Computed values

Compound  Case  Theory  Remark  Result
otherwise H-terminated Si(110)  band of the Si-H stretch of SiH bonded to Ge and two Si (one mode per cell) at the reacting site before the step SiH4(g) → SiH3* + H* (at two bonded surface atoms (bare Ge and bare Ge)), slab model with a cell area of 1.3 nm²  r2SCAN+rVV10  not checked against measurements; this method's intensities are noisy on Si and Ge, and weak ones by twofold or more  infrared band strength per cell for out-of-plane polarisation 10 km/mol
fluorinated hexagonal La2O3(0001), with 15.0 F per nm²  band of the skeletal bend at La bonded to five F and three O (mixed with the antisymmetric La-F stretch of F bonded to three La; skeletal bend at La bonded to six F and two O; the lower in wavenumber of 2 such; one mode per cell), slab model with a cell area of 1.2 nm²  rev-vdW-DF2  not checked against measurements; one of several forms of this termination  infrared band strength per cell for out-of-plane polarisation 4.8 km/mol
Ge(111):H  band of the antisymmetric As-H stretch of AsH2 bonded to Ge (one mode per cell) at the reacting site after the step AsH3(g) + H* → AsH2* + H2(g) (at a surface Ge atom), slab model with a cell area of 1.2 nm²  rev-vdW-DF2  not checked against measurements; the product may have lower forms  infrared band strength per cell for out-of-plane polarisation 0.0 km/mol
hydroxylated MgO(111), with 13.1 bridging OH per nm²  band of the rock of CH3 bonded to Si (the 2nd highest in wavenumber of 3 such; 2 modes per cell) at the reacting site after the step O-H* + SiMe3(NMe2) → O-SiMe3* + HNMe2, slab model with a cell area of 0.9 nm²  rev-vdW-DF2  not checked against measurements; the product may have lower forms  infrared band strength per cell for out-of-plane polarisation 0.0 km/mol
hydroxylated monoclinic HfO2(-111), with 2.3 terminal OH and 2.3 bridging OH per nm²  band of the O-H stretch of hydrogen-bonded OH bonded to two Hf (one mode per cell) at the reacting site after the step O-H* + SiMe3(NMe2) → O-SiMe3* + HNMe2, 1.3 nm² cell  r2SCAN+rVV10  not checked against measurements; the product may have lower forms  infrared band strength per cell for out-of-plane polarisation 23 km/mol
OH-terminated α-Al₂O₃(0001) with 5.1 terminal OH nm⁻² and 5.1 bridging OH nm⁻²  band of the bend of OH bonded to Al (mixed with the antisymmetric Al-O stretch of OH bonded to three Al; bend of OH bonded to three Al; 7 modes per cell), slab model with a cell area of 1.4 nm²  r2SCAN+rVV10  not checked against measurements  infrared band strength per cell for out-of-plane polarisation 490 km/mol
(101) surface of α-cristobalite SiO₂ with 4.9 Q³ silanols/nm²  band of the bend of OH bonded to Si (the highest in wavenumber of 3 such; one mode per cell) at the reacting site after the step O-H* + SiMe2(NMe2)2 → O-SiMe(NMe2)2* + CH4, slab model with a cell area of 1.6 nm²  rev-vdW-DF2  not checked against measurements; the product may have lower forms  infrared band strength per cell for out-of-plane polarisation 52 km/mol
H-saturated Si₀.₅Ge₀.₅(100)-(2×1) with one H per dimerized surface atom  band of the bend of GeH bonded to Ge and two Si (2 modes per cell) at the reacting site after the step Si-H* + MoO2Cl2 → Si-MoO2Cl* + HCl, slab model with a cell area of 1.2 nm²  GGA-PBEsol  not checked against measurements; one random arrangement of the alloy; the product may have lower forms  infrared band strength per cell for out-of-plane polarisation 0.3 km/mol
β-Si3N4(0001) with 6.0 NH2 and 6.0 NH per nm²  band of the antisymmetric N-H stretch of NH2 bonded to Si (one mode per cell) at the reacting site before the step N-MoF5* + N2H4 → N-MoF4(NHNH2)* + HF (earlier: MoF6 binds at N-H and loses F as HF; one surface proton had also moved), 1.5 nm² cell  GGA-PBEsol  not checked against measurements; rough, from few k-points  IR band intensity per simulation cell (sum over both field directions parallel to the surface) 64 km/mol
hydroxylated (0001)-oriented wurtzite ZnO surface with 5.6 × 10¹⁴ bridging OH/cm²  band of the skeletal bend at Mo bonded to Cl and four O (mixed with the Zn-O stretch of O bonded to Mo and Zn; the higher in wavenumber of 2 such; one mode per cell) at the reacting site after the step O-H* + MoO2Cl2 → O-MoO2Cl* + HCl, slab model with a cell area of 1.1 nm²  r2SCAN+rVV10  not checked against measurements; the slab has an unscreened polarization field; the product may have lower forms  infrared band strength per cell for out-of-plane polarisation 3.0 km/mol
clean Si0.75Ge0.25(001)-2×1  band of the scissor of SiH2 bonded to two Si (mixed with the scissor of SiH2 bonded to Si; one mode per cell) at the reacting site after the step Si2H6(g) → Si2H5* + H* (at the two atoms of one dimer (bare Si and bare Si)), slab model with a cell area of 2.4 nm²  GGA-PBEsol  not checked against measurements; the product may have lower forms  infrared band strength per cell for out-of-plane polarisation 39 km/mol
AlN(101̄0) fully covered with Al–NH₂ and N–H groups (one adsorbate per top-layer Al or N)  band of the bend of NH bonded to three Al (the highest in wavenumber of 3 such; one mode per cell) at the reacting site after the step N-H* + HfCl4 → N-HfCl3* + HCl, slab model with a cell area of 0.9 nm²  HSE06-D3(BJ)  not checked against measurements; the product may have lower forms  infrared band strength per cell for out-of-plane polarisation 0.1 km/mol
clean Si0.25Ge0.75(001)-2×1  band of the Si-Si stretch of SiH3 bonded to Si (mixed with the motion of the slab's own bonds; one mode per cell) at the reacting site after the step SiH4(g) → SiH3* + H* (at the two atoms of one dimer (bare Si and bare Si)), slab model with a cell area of 2.5 nm²  rev-vdW-DF2  not checked against measurements; the product may have lower forms  infrared band strength per cell for out-of-plane polarisation 0.3 km/mol
hydroxylated tetragonal SrTiO3(001), SrO-ended, with 3.3 OH that bridge two Sr and 3.3 lattice OH per nm²  band of the O-H stretch of hydrogen-bonded OH bonded to two Sr and Ti (4 modes per cell), slab model with a cell area of 1.2 nm²  GGA-PBEsol  not checked against measurements; the real surface's full reconstruction is left out  infrared band strength per cell for out-of-plane polarisation 1100 km/mol
adsorbate-free Ru(0001)  band of the rock of CH3 bonded to N (mixed with the antisymmetric N-C stretch of CH3 bonded to N; the 2nd highest in wavenumber of 4 such; 13 modes per cell) at the reacting site after the step Hf(NMe2)4 → Hf(NMe2)3* + NMe2*, slab model with a cell area of 1.0 nm²  GGA-PBEsol  not checked against measurements; the product may have lower forms  infrared band strength per cell for out-of-plane polarisation 4.0 km/mol
adsorbate-free Cu(111)  band of the skeletal bend at CH bonded to two C (mixed with the skeletal bend at C bonded to two C and N; the 3rd highest in wavenumber of 5 such; one mode per cell) at the reacting site after the step aniline → NHPh* + H* (aniline dissociates at a bond to H), slab model with a cell area of 0.9 nm²  rev-vdW-DF2  not checked against measurements; the product may have lower forms  infrared band strength per cell for out-of-plane polarisation 8.5 km/mol